gas-phase reaction Ge(NMe2)4 + H2S → Ge(NMe2)3(SH) + HNMe2 by CCSD(T)//PBE0-D3(BJ) (remark: not checked against measurements) => reaction enthalpy at 298 K -27.4 kJ/mol
bare CoSi2(111) slab whose topmost trilayer is Si–Co–Si, surface Si atom (bonded to H, 3 Co and Si; level with the adsorbate-free surface's top heavy atom) beside reacted H2 (split into 2 × H (on Co and Si)), adsorbed at an areal density of 0.91/nm² by r²SCAN on r²SCAN+rVV10 geometries (remark: other products may be lower) => Bader charge of Si (ground state) 0.84 e, Bader charge of Si (with the core hole, counting its charge) -0.19 e
aqueous conversion of [MoO2(H2PO4)2(H2O)2] (distorted octahedral, singlet, ligand bound by 2 phosphoryl O, protonated at phosphoryl O ×4) to [MoO2(H2PO4)(H3PO4)(OH)(H2O)] (octahedral, singlet, ligand bound by 2 phosphoryl O, protonated at phosphoryl O ×5), balanced by liquid water; ligand, in any protonation state: phosphate by ωB97M-V/SMD//B3LYP-D4 with no outer waters (remark: not checked against measurements) => standard Gibbs energy change at 25 °C -8.9 kJ/mol
protolytic elimination of CH4 from B(CH3)3 + HCOOH to form B(CH3)2(OCHO) in the gas phase by transition-state theory with Eckart tunneling on PBE0-D3(BJ)//ωB97X-D3(BJ) (remark: the same calculation in ωB97M-V missed its lab check on rates) => log10 of the rate constant in cm³ molecule⁻¹ s⁻¹ (100 °C, high-pressure limit) -19.2, log10 of the rate constant in cm³ molecule⁻¹ s⁻¹ (200 °C, high-pressure limit) -18.4, log10 of the rate constant in cm³ molecule⁻¹ s⁻¹ (300 °C, high-pressure limit) -17.8, log10 of the rate constant in cm³ molecule⁻¹ s⁻¹ (400 °C, high-pressure limit) -17.3
amorphous indium gallium oxide with an atomic In:Ga ratio of 1:2, Ga atom (bonded to 5 O; to 6 O without the defect; 3.62 Å from the defect) at interstitial H (charge -1; as a hydroxyl; nearest metals Ga at 2.4 Å, In at 2.5 Å, In at 2.8 Å, Ga at 2.9 Å and Ga at 3.0 Å) by r2SCAN meta-GGA (remark: such values missed their lab check; a learned potential made the glass; it may ionize in a larger cell; metals trap two of the electrons, and in HSE06 such forms are almost never as stable as charge +1) => quadrupole coupling C_Q of ⁷¹Ga -29.8 MHz, field-gradient asymmetry η 0.75
amorphous In-Ga-Zn oxide (In:Ga:Zn = 5:1:6), O atom (bonded to 2 In and 2 Zn; 3.02 Å from the defect) at an O vacancy (charge +2; the missing O was bonded to 2 In and 2 Zn; nearest metals Zn at 2.3 Å, In at 2.4 Å, Zn at 2.5 Å, In at 2.6 Å and Zn at 3.0 Å) by HSE06 on r²SCAN geometries (remark: such values missed their lab check; a learned potential made the glass) => quadrupole coupling C_Q of ¹⁷O 2.01 MHz
α-cristobalite SiO2(101) with 4.9 single silanols per nm², reaction O-BCl2* + H2O + H2O → O-BCl(OH)* + HCl + H2O (co-reactant's ligand exchange; following O-H* + BCl3 → O-BCl2* + HCl; the grafted B is bonded to one O of the surface), 1.63 nm² cell by transition-state theory on ωB97M-V//r²SCAN+rVV10 with a CCSD(T) cluster correction (remark: r2SCAN+rVV10 missed its lab check on barriers; the products lie above the transition state) => log10 of the rate constant of crossing the barrier in s⁻¹ (from the adsorbed state, 100 °C) 8.3, log10 of the rate constant of crossing the barrier in s⁻¹ (from the adsorbed state, 200 °C) 9.3, log10 of the rate constant of crossing the barrier in s⁻¹ (from the adsorbed state, 300 °C) 9.9, log10 of the rate constant of crossing the barrier in s⁻¹ (from the adsorbed state, 400 °C) 10.4
gas-phase electron-impact dissociative ionization e + SiCl2Br → SiCl2⁺ + Br + 2e by B2GP-PLYP-D3(BJ)//ωB97X-D3(BJ) (remark: not checked against measurements) => thermochemical threshold energy at 0 K 11.67 eV
unpassivated clean In0.5Ga0.5P(110) surface, reaction Ga(CH3)3(g) → Ga(CH3)2* + CH3* (dissociative adsorption; Ga(CH3)2 goes to the P atom and CH3 to the Ga atom) at two bonded surface atoms (bare Ga and bare P), lateral cell area of 1.36 nm² by RPBE//r²SCAN+rVV10 (remark: not checked against measurements; one random arrangement of the alloy) => reaction energy (from the separated reactants to the product) -0.37 eV
amorphous HfO2 with 6.7 OH per 100 Å² of surface, reaction O-H* + Hf(MeCp)2Me2 → O-Hf(MeCp)2Me* + CH4 (Hf(MeCp)2Me2 = dimethylbis(methylcyclopentadienyl)hafnium) at a full inhibitor layer of aniline (bound by aniline + OH* → C6H6N* + H2O; 4.2 per nm²), slab cell with a surface area of 1.19 nm² by optB88-vdW//r²SCAN+rVV10 (remark: not checked against measurements; crowded by its periodic images; from a constrained structure, not a true saddle; one patch of a glass that a learned potential made) => activation barrier (from the adsorbed state) 5.15 eV
the gas-phase reaction As(OEt)3 → As(OEt)2 + OEt by a collision-limit estimate on ωB97M-V//PBE0-D3(BJ) (remark: not checked against measurements) => log10 of an upper bound on the high-pressure rate constant in s⁻¹ (200 °C) -14.8, log10 of an upper bound on the high-pressure rate constant in s⁻¹ (300 °C) -8.6, log10 of an upper bound on the high-pressure rate constant in s⁻¹ (400 °C) -4.2
bare Cu(111), reaction Hf(NEtMe)4 → C12H31HfN4* + H* (by C-H scission; Hf(NEtMe)4 = tetrakis(ethylmethylamido)hafnium) at a full inhibitor layer of acetylacetone (enol) (bound by Hacac → C5H7O2* + ½ H2; 2.7 per nm²), less one molecule per cell,, 1.48 nm² cell, gas at 10 Pa by transition-state theory on optB88-vdW//r²SCAN+rVV10 (remark: not checked against measurements; a product has no bond to the surface, and might desorb; assumes that the H is carried off; from a constrained structure, not a true saddle; the inhibitors move aside, over an unknown barrier; with estimated vibrations) => log10 of the net rate per site in s⁻¹, ignoring competing reactions (150 °C) -0.2, log10 of the net rate per site in s⁻¹, ignoring competing reactions (250 °C) -0.9, log10 of the net rate per site in s⁻¹, ignoring competing reactions (350 °C) -1.4
bare (100)-oriented silicon surface with asymmetric dimers in a primitive (2×2) pattern, surface Si atom (bonded to 3 Si, and to W of the adsorbate; 0.3 Å below the adsorbate-free surface's top heavy atom) beside reacted WOCl4 (split into Cl2OW (on Si) and 2 × Cl (on Si)), adsorbed at an areal density of 0.85/nm² by r²SCAN+rVV10 (remark: other products may be lower) => shortest bond length Si-Si 2.36 Å, longest bond length Si-Si 2.55 Å, bond length Si-W (to the adsorbate) 2.33 Å
amorphous Al2O3 with 7.2 OH per 100 Å² of surface, Mo(CO)6 adsorbed on a full inhibitor layer of 1-octanethiol (bound by OctSH + OH* → C8H17S* + H2O; 4.5 per nm²), slab cell with a surface area of 1.11 nm² by optB88-vdW//r²SCAN+rVV10 (remark: not checked against measurements; one patch of a glass that a learned potential made; the slab has a lower form) => molecular adsorption energy (negative if bound) -0.62 eV
amorphous Si3N4 with 4.3 NH2 and 4.3 NH per nm², reaction RuCpEt(CO)2 → Ru(C5H5)Et(CO)* + CO (RuCpEt(CO)2 = dicarbonyl(cyclopentadienyl)(ethyl)ruthenium) at a full inhibitor layer of acetylacetone (enol) (bound by Hacac + NH2* → C5H7O2* + NH3; 3.4 per nm²), less one molecule per cell,, 1.16 nm² cell, gas at 10 Pa by transition-state theory on r²SCAN+rVV10 (remark: not checked against measurements; a higher saddle may lie on the way; its edge-sharing tetrahedra may be unusually reactive; no saddle was found; one patch of a glass that a learned potential made; the products lie above the transition state; the slab has a lower form; with estimated vibrations) => log10 of the net rate per site in s⁻¹, ignoring competing reactions (150 °C) -28.9, log10 of the net rate per site in s⁻¹, ignoring competing reactions (250 °C) -23.8, log10 of the net rate per site in s⁻¹, ignoring competing reactions (350 °C) -20.3
added Cu atom in a-TiN, largest-void insertion with ionic relaxation, mean of the per-site values by PBEsol on r²SCAN geometries (remark: the same calculation in r2SCAN missed its lab check; a learned potential made the glass; the glass settled further at some sites; single hops understate the barrier to diffusion) => barrier of the easiest single hop 1.28 eV, solution energy at the easiest hop's saddle (against bulk Cu) 2.24 eV